According to PET-OMat-S (machine-learned potential), TaNbMo3 (No. 160) has a shear modulus (Hill average) of 82.47 GPa, a Young's modulus (Hill average) of 220.5 GPa, an elastic constant C11 of 331.6 GPa, an elastic constant C12 of 166.4 GPa, an elastic constant C13 of 182.2 GPa and an elastic constant C33 of 300.2 GPa. At the PET-OMAD-S (machine-learned potential) level, Te substituting for Sb (site 2 of 6) in In2GaSb3 (Pm) (1 in 12) shows a substitution energy of -0.39 eV. According to DFT-PBEsol, the (010) surface of Ta2O5 (Cmmm) (6.5 Å film) has an electron affinity of 3.79 eV. In the lab, Ta2O5 (phase not stated) shows an electron affinity of 3.3 eV. At the DFT-PBE level, NbReSi4(100) surface (No. 12) (15.8 Å thick layer) shows a work function of 5.08 eV. According to DFT-PBE, FePt2Ni(110) surface (No. 47) (8.6 Å thick layer) has a density of states within about 0.2 eV of the Fermi level of 1.080 states/eV per atom, a spin polarisation near the Fermi level of -47.89 % and a largest spin moment on one atom of 3.141 μB. According to DFT-r2SCAN, the (001) surface of PtSn4 (Ccce) (12.8 Å film) has a density of states within about 0.2 eV of the Fermi level of 0.423 states/eV per atom. At the DFT-PBEsol level, a P substitutional on S in β-NaS (+1% biaxial strain in the (0001) plane, 1/16 doping) shows a substitution energy of 1.78 eV. According to DFT (LDA), ZrTaC2(11-20) surface (No. 166) (6.4 Å thick layer) has a work function of 3.63 eV. According to PW91, rock salt InN(001) surface (9.4 Å thick layer) has a work function of 4.34 eV. At the PBEsol+D3 level, 2H-SiC(10-10) surface (d_slab = 5.3 Å, hydrogen termination) shows a calculated smallest direct gap of 3.401 eV. As measured, bulk SiC (cubic, F-43m) has a smallest direct gap of 6.0 eV (300 K). At the DFT-PBEsol level, Ni2GeO4 (No. 227) shows a lattice constant a of 8.200 Å. Experiment gives Ni2GeO4 (Fd-3m) a = 8.221 Å (spinel). At the PET-OMat-S (machine-learned potential) level, LaIrGe3(100) surface (No. 107) (6.7 Å thick layer) shows a surface energy of 0.93 J/m². At the DFT-PBE level, the (010) surface of gamma-TeO2 (P212121) (7.7 Å film) shows a surface energy of 0.27 J/m². According to DFT-r2SCAN, the (0001) facet of geikielite (MgTiO3) (No. 148) (9.4 Å thick layer) has a calculated smallest direct gap of 2.933 eV. In experiments on bulk MgTiO3 (R-3), the band gap is 3.7 eV (298 K). At the DFT-PBE level, the (100) surface of Hf3SiO8 (Cmmm) (9.9 Å film) shows an electron affinity of 4.55 eV. At the PW91 level, orthorhombic RuB2(100) surface (5.7 Å thick layer) (remark: doubtful: it includes the strain energy of another functional's geometry) shows a surface energy of 2.51 J/m². According to DFT-PBE, Ru2HgSi(110) surface (No. 123) (8.3 Å thick layer) has a density of states within about 0.2 eV of the Fermi level of 1.050 states/eV per atom. According to DFT-PBE, GaBP2(100) surface (No. 115) (12.3 Å thick layer) has a work function of 4.78 eV. At the PBE+D3(BJ) level, a 2D sheet of NbWS4 (No. 8) (1L) shows a density of states within about 0.2 eV of the Fermi level of 0.458 states/eV per atom. According to PET-MAD-S 1.6 (machine-learned potential), a Cd substitutional on Al in zinc blende AlP (site fraction 1/16) has a substitution energy of 1.69 eV. At the DFT-PBEsol level, neutral antisite In on the P sublattice (next to 4 In) in In2GaP3 (No. 156) (24-atom supercell under +0.5% (0001) biaxial strain ({111} of the parent cubic lattice), pure-element chemical potentials) (remark: doubtful) shows a formation energy of 2.20 eV. According to PBE+D3(BJ), a 2D sheet of CdI2-type HfS2 (5L) has a cleavage energy of 0.42 J/m². At the DFT-PBEsol level, a C substitutional on N in AlN (No. 216) (site fraction 1/16) shows a net spin moment of the cell of 0.998 μB and a largest spin moment on one atom of 0.260 μB. According to DFT-PBE, a (0001)-oriented slab of Rb3Bi (thickness ≈ 12 Å, Cs substituted for the outermost Rb) has a mean distance to the nearest neighbour of 3.874 Å, a height between the outermost atoms of 9.996 Å and a distance from a replaced site to the nearest atom of the rest of the film of 4.087 Å. According to DFT-PBE, a 2D sheet of Al4Ga2Te3Se3 (remark: doubtful) has an ionization potential of 5.29 eV. According to DFT (LDA), a 2D sheet of TaS2 (remark: doubtful) has a density of states within about 0.4 eV of the Fermi level of 0.591 states/eV per atom. At the GFN1-xTB (tight binding) level, an Al substitutional on C in Ge3C (No. 115) (site fraction 1/8) shows a density of states within about 0.4 eV of the Fermi level of 0.136 states/eV per atom. According to DFT-r2SCAN, cubic NbC(001) surface (6.7 Å thick layer) has a work function of 3.49 eV. In experiments on NbC (Fm-3m), the work function is 3.8 eV. At the DFT-r2SCAN level, a 2D sheet of Ga4TeSe3 (No. 8) (2L) shows an electron affinity of 3.70 eV. At the optB88-vdW level, a neutral Ge-site vacancy (site 3 of 5) in SnGe7 (No. 38) (32-atom simulation cell, Sn-rich chemical potentials) (remark: doubtful: it includes the strain energy of another functional's geometry) shows a formation energy of 0.50 eV. According to PET-OMat-S (machine-learned potential), PtNiGeSi(100) surface (No. 31) (3.6 Å thick layer) has a surface energy of 1.03 J/m². According to r2SCAN+rVV10, a neutral Ca vacancy in CaCrO4 (I41/amd) (36-atom cell, from the pure elements) (remark: doubtful: it includes the strain energy of another functional's geometry) has a formation energy of 12.37 eV.